DFT results

formula; symmetry; case; theory; remark; result; measured
SnGeS3; P-31m; on the lattice of SnGeSe3; rev-vdW-DF2; -; "R(589 nm) 28.04 %; optical constant n at 589 nm 2.917; optical extinction coefficient at a wavelength of 589 nm 0.934; optical constant n at 193 nm 1.523; optical extinction coefficient at a wavelength of 193 nm 1.965"; -
TiAlO3; Pnma; +4.5% biaxial strain in the (001) plane; GGA-PBEsol; -; "R(589 nm) 13.71 %; optical constant n at 589 nm 2.078; optical extinction coefficient at a wavelength of 589 nm 0.400; optical constant n at 193 nm 2.334; optical extinction coefficient at a wavelength of 193 nm 1.377"; -
cubic TaPt; Pm-3m, No. 221; -; AM05; -; "R(589 nm) 80.27 %; optical constant n at 589 nm 0.662; optical extinction coefficient at a wavelength of 589 nm 3.263; optical constant n at 193 nm 1.776; optical extinction coefficient at a wavelength of 193 nm 2.821"; -
NbS2; P-6m2; -; DFT-LDA; -; "R(589 nm) 27.10 %; optical constant n at 589 nm 3.152; optical extinction coefficient at a wavelength of 589 nm 0.236; optical constant n at 193 nm 1.759; optical extinction coefficient at a wavelength of 193 nm 2.155"; -
trigonal CuZnTe2; P3m1, No. 156; -; r²SCAN; -; "R(589 nm) 6.917 %; optical constant n at 589 nm 1.601; optical extinction coefficient at a wavelength of 589 nm 0.339; optical constant n at 193 nm 1.734; optical extinction coefficient at a wavelength of 193 nm 2.144"; -
cubic Zr3InN; Pm-3m, No. 221; -; GGA-PBEsol; -; "R(589 nm) 51.35 %; optical constant n at 589 nm 4.866; optical extinction coefficient at a wavelength of 589 nm 2.365; optical constant n at 193 nm 1.778; optical extinction coefficient at a wavelength of 193 nm 2.280"; -
tetragonal Mg4TiAg5; P4/mmm, No. 123; -; LAK; -; "R(589 nm) 60.25 %; optical constant n at 589 nm 2.107; optical extinction coefficient at a wavelength of 589 nm 3.398; optical constant n at 193 nm 0.898; optical extinction coefficient at a wavelength of 193 nm 1.471"; -
MgSiO3 post-perovskite; Cmcm; at 3 GPa; TASK; -; "R(589 nm) 6.096 %; optical constant n at 589 nm 1.656; optical extinction coefficient at a wavelength of 589 nm 0.000; optical constant n at 193 nm 1.758; optical extinction coefficient at a wavelength of 193 nm 0.000"; MgSiO3 (phase not stated) at ambient pressure: refractive index 1.65 (at 589 nm)
cubic TaAg; Pm-3m, No. 221; -; r²SCAN; -; "R(589 nm) 53.20 %; optical constant n at 589 nm 2.622; optical extinction coefficient at a wavelength of 589 nm 3.048; optical constant n at 193 nm 2.324; optical extinction coefficient at a wavelength of 193 nm 2.240"; -
hexagonal MgPtGa; P-62m, No. 189; -; SCAN+rVV10; -; "R(589 nm) 71.03 %; optical constant n at 589 nm 2.268; optical extinction coefficient at a wavelength of 589 nm 4.543; optical constant n at 193 nm 1.132; optical extinction coefficient at a wavelength of 193 nm 1.729"; -
tetragonal BaSrCo4P8; P4/mmm, No. 123; (001) plane strained biaxially by +3%; r²SCAN; -; "R(589 nm) 45.92 %; optical constant n at 589 nm 3.010; optical extinction coefficient at a wavelength of 589 nm 2.487; optical constant n at 193 nm 1.997; optical extinction coefficient at a wavelength of 193 nm 1.705"; -
cubic PbTiSe3; Pm-3m, No. 221; -; GGA-PBEsol; -; "R(589 nm) 52.33 %; optical constant n at 589 nm 2.615; optical extinction coefficient at a wavelength of 589 nm 2.979"; -
PtGe; P63/mmc; on the lattice of NiGe; r²SCAN; doubtful: two programs disagree under PBEsol; "R(589 nm) 59.68 %; optical constant n at 589 nm 2.143; optical extinction coefficient at a wavelength of 589 nm 3.374; optical constant n at 193 nm 2.170"; -
orthorhombic SnC6Si; Amm2, No. 38; uniaxial strain ε = -2% along [010]; r²SCAN+rVV10; doubtful: the k-mesh, or the interpolation on it, may be too coarse; "R(589 nm) 13.60 %; optical constant n at 589 nm 1.777; optical extinction coefficient at a wavelength of 589 nm 0.718"; -
monoclinic SnCdSSe; P2/m, No. 10; -; GGA-PBEsol; -; "R(589 nm) 41.55 %; optical constant n at 589 nm 3.674; optical constant n at 193 nm 0.996; optical extinction coefficient at a wavelength of 193 nm 1.871"; -
SrCoMgGa2; P4/mmm; -; r²SCAN; -; "R(589 nm) 49.14 %; optical constant n at 589 nm 4.227; optical extinction coefficient at a wavelength of 589 nm 2.434; optical constant n at 193 nm 1.198; optical extinction coefficient at a wavelength of 193 nm 1.963"; -
4H-Ge; P63/mmc; +3% shear strain between [11-20] and [1-100]; GGA-PBEsol; doubtful: the k-mesh, or the interpolation on it, may be too coarse; "R(589 nm) 49.09 %; optical constant n at 589 nm 4.869"; unstrained Ge (diamond, Fd-3m): refractive index 4 (300 K)
TaTi2Si3C6; P3m1; -; r²SCAN; -; "R(589 nm) 35.50 %; optical constant n at 589 nm 3.782; optical extinction coefficient at a wavelength of 589 nm 0.766; optical constant n at 193 nm 1.837; optical extinction coefficient at a wavelength of 193 nm 1.881"; -
MgTiCdGa; Pmmm; -; GGA-PBEsol; -; "R(589 nm) 47.90 %; optical constant n at 589 nm 3.197; optical extinction coefficient at a wavelength of 589 nm 2.633; optical constant n at 193 nm 0.587; optical extinction coefficient at a wavelength of 193 nm 2.433"; -
cubic ReNiSn; P-43m, No. 215; -; r²SCAN; -; "R(589 nm) 56.37 %; optical constant n at 589 nm 4.237; optical extinction coefficient at a wavelength of 589 nm 3.379; optical extinction coefficient at a wavelength of 193 nm 2.485"; -
trigonal In2Al6Sb5As3; P3m1, No. 156; -; GGA-PBEsol; -; "R(589 nm) 40.42 %; optical constant n at 589 nm 4.428; optical extinction coefficient at a wavelength of 589 nm 0.514; optical constant n at 193 nm 0.904; optical extinction coefficient at a wavelength of 193 nm 2.298"; -
tetragonal Au2CuIn; P4/mmm, No. 123; -; GGA-PBEsol; doubtful: two programs disagree under PBEsol; "R(589 nm) 66.84 %; optical extinction coefficient at a wavelength of 589 nm 3.561; optical constant n at 193 nm 1.353"; -
tetragonal La5CoSn; P4/mmm, No. 123; (001) plane strained biaxially by -3.6%; GGA-PBEsol; -; "R(589 nm) 63.12 %; optical constant n at 589 nm 2.792; optical extinction coefficient at a wavelength of 589 nm 3.987; optical constant n at 193 nm 0.826; optical extinction coefficient at a wavelength of 193 nm 2.110"; -
orthorhombic Zr2Co2Li; Immm, No. 71; -3% strain along the [010] axis, no transverse cell relaxation; GGA-PBEsol; -; "R(589 nm) 53.74 %; optical constant n at 589 nm 3.251; optical extinction coefficient at a wavelength of 589 nm 3.168; optical constant n at 193 nm 0.789; optical extinction coefficient at a wavelength of 193 nm 2.178"; -